Calculated properties

Crystal & System & Functional & Result \\
\hline
transition state in the aqueous cleavage of the Si-Ge bond of SiH2(GeH3)-GeH3 (a cluster model of SiGe) by HF with HCl & 3 further explicit waters, etchant at 1 mol/L, its parts already together, direct path with no adduct; at this point: Si-F forms, Si-Ge breaks and 3 H transfers & ωB97M-V/SMD//B3LYP-D4 & Si(central)–Ge(leaving) Wiberg index 0.51; net atomic charge of the silicon centre from intrinsic atomic orbitals 0.72 e; leaving-germanium IAO charge -0.18 e; WBI(Si–F, forming) 0.41 \\
second transition state in the aqueous oxidation of the Si-Ge bond of Si(GeH3)(OH)2-GeH3 (a cluster model of SiGe) by peracetic acid & 3 further explicit waters, etchant at 1 mol/L, multistep oxidation; at this point: Ge-O forms, Si-Ge breaks and O-O breaks & ωB97M-V/SMD//B3LYP-D4 & Si(central)–Ge(leaving) Wiberg index 0.75; net atomic charge of the silicon centre from intrinsic atomic orbitals 1.31 e; leaving-germanium IAO charge 0.13 e \\
first transition state in the aqueous oxidation of the Si-Ge bond of Si(GeH3)(OH)2-GeH3 (a cluster model of SiGe) by H2O2 with HCl & 3 further explicit waters, etchant at 1 mol/L, its parts already together, multistep oxidation; at this point: Si-O forms and H transfer & ωB97M-V/SMD//B3LYP-D4 & Si(central)–Ge(leaving) Wiberg index 0.90; net atomic charge of the silicon centre from intrinsic atomic orbitals 1.09 e; leaving-germanium IAO charge 0.17 e; WBI(Si–O, forming) 0.45 \\
the first transition state in the aqueous cleavage of the Si-Ge bond of Si(OSiH3)3-GeH3 (a cluster model of SiGe under its native oxide) by water & 3 further explicit waters, in pure water, associative path; at this point: Si-O forms & ωB97M-V/SMD//B3LYP-D4 & Si(central)–Ge(leaving) Wiberg index 0.89; net atomic charge of the silicon centre from intrinsic atomic orbitals 1.53 e; leaving-germanium IAO charge 0.15 e; WBI(Si–O, forming) 0.23 \\